We ran r2SCAN+rVV10 on C16H30N2NiO10 (space group P-1) and found that its absolute difference between majority- and minority-spin VBM energies is 0.16 eV and its onset of opposite-spin states above the bottom of the conduction band is 0.49 eV.